* potassium plutonium tin bromide (KPu2SnBr8) in P2/m: r²SCAN+rVV10 nearest neighbours (Pu–Br) 2.91 Å, nearest neighbours (Sn–Br) 2.94 Å, nearest neighbours (K–Br) 3.16 Å
* rubidium manganese chromium fluoride (RbMnCrF6) in P312: r²SCAN+U nearest neighbours (Cr–F) 1.92 Å, nearest neighbours (Mn–F) 2.13 Å, nearest neighbours (Rb–F) 2.81 Å
* strontium neptunium fluoride (SrNp2F11) in Ibam: r²SCAN+U nearest neighbours (Np–F) 2.12 Å, nearest neighbours (Sr–F) 2.49 Å
* monophosphate tungsten bronze W7O25P2: r²SCAN+U nearest neighbours (P–O) 1.52 Å, nearest neighbours (W–O) 1.81 Å
* Y2Mn2Zn15 intermetallic in R-3m: r2SCAN meta-GGA nearest neighbours (Mn–Mn) 2.53 Å, nearest neighbours (Zn–Zn) 2.55 Å, nearest neighbours (Y–Zn) 3.15 Å
* tantalum nickel phosphide (TaNi2P2) in P-3m1: r2SCAN meta-GGA nearest neighbours (Ni–P) 2.17 Å, nearest neighbours (Ta–P) 2.60 Å
* thallium plutonium chloride (TlPuCl6) in R-3: r²SCAN+U nearest neighbours (Pu–Cl) 2.52 Å, nearest neighbours (Tl–Cl) 3.20 Å
* Y2Ni2Au intermetallic in P4/mbm: r2SCAN meta-GGA nearest neighbours (Ni–Ni) 2.36 Å, nearest neighbours (Y–Ni) 2.75 Å, nearest neighbours (Ni–Au) 2.86 Å